gaseous Hf(allyl)(NMe2)3, name: (allyl)tris(dimethylamido)hafnium by ωB97X-D3(BJ) -> Hirshfeld charge on Hf 0.64 e, net charge on the allyl group from Hirshfeld population analysis -0.12 e, least positive Hirshfeld partial charge on a dimethylamido (NMe2) ligand -0.20 e, highest net Hirshfeld charge of any dimethylamide ligand -0.14 e